formula & symmetry & system & functional & remark & result \\
\hline
CaGeHg & P4/nmm & - & PBEsol & - & density of states within about 0.4 eV of the Fermi level 0.317 states/eV per atom \\
Ca2PtP & - & (010) film, about 9 Å thick (on the ordered crystal's own axes) & LDA & - & work function 3.1 eV \\
Y8SiBi3Te4 & R-3m & - & MS-PBEl & - & density of states within about 0.4 eV of the Fermi level 0.349 states/eV per atom \\
Br₃CsIn(101̄0) & R3̄ & film thickness 7.0 Å & LDA & - & ionization potential 4.9 eV \\
AgCu₅P & P4/mmm & neutral silver monovacancy (VAg), calculated in a cell of 28 atoms & r²SCAN & - & mean outward shift of the defect site's first shell of neighbours -0.080 Å; largest shift of a host atom 0.110 Å \\
delafossite copper indium oxide & R3̄m & - & HSE06 & - & calculated widest gap near the Fermi level 1.716 eV; calculated gap between filled and empty levels 1.716 eV \\
S₄Ti₅(110) & I4/m & film thickness 19.7 Å & MS1 & - & density of states within about 0.2 eV of the Fermi level 0.681 states/eV per atom \\
Co₃Fe₂ & P3m1 & - & PBEsol & doubtful & density of states within about 0.4 eV of the Fermi level 1.403 states/eV per atom; spin polarisation near the Fermi level -5.03 %; largest spin moment on one atom 2.071 μB \\
CdGe₂Re₃ & P6/mmm & - & MACE-MPA-0 (machine-learned potential) & - & elastic constant C44 39.98 GPa; Poisson's ratio (Hill average) 0.336; longitudinal speed of sound in a polycrystal 4.261 km/s; transverse speed of sound in a polycrystal 2.117 km/s; elastic Debye temperature 268.9 K \\
SrLa5Ag6 & - & (010) film, about 8 Å thick ({110} on the underlying cubic axes), with Mg for the outermost Ag & PBEsol & - & mean distance to the nearest neighbour 3.204 Å; height between the outermost atoms 6.218 Å; distance from a replaced site to the nearest atom of the rest of the film 3.300 Å \\
Ag₂AsS₂Se₂Zn & C2 & - & BEEF-vdW & doubtful: it includes the strain energy of another functional's geometry & energy of mixing from Ag2ZnAsS4 and Ag2ZnAsSe4 in the I-4 structure 4.758 meV/atom \\
V2ReMoS8 & Pmm2 & - & rVV10 & - & density of states within about 0.4 eV of the Fermi level 0.326 states/eV per atom \\
Nb₅Si₃ (pentaniobium trisilicide) & Fmmm & germanium incorporated on the silicon sublattice (GeSi) (9-fold site), site fraction 1/12 & HSE06 & - & density of states within about 0.4 eV of the Fermi level 0.324 states/eV per atom \\
RbScTe₂(112̄0) & P6₃/mmc & film thickness 6.4 Å & PBEsol & - & surface energy 0.4 J/m2 \\
Pd₂Pt₂Sc₂Zn₃ & Cm & - & PBEsol & - & formation energy -0.8 eV/atom \\
2H-carborundum & P6₃mc & iridium incorporated on the silicon sublattice (IrSi), 6.25% Ir substitution & r²SCAN & - & lattice constant a 3.097 Å; lattice constant c 5.063 Å; mean distance from the doped site to its 4 nearest neighbours 2.027 Å; change in volume per atom 1.888 % \\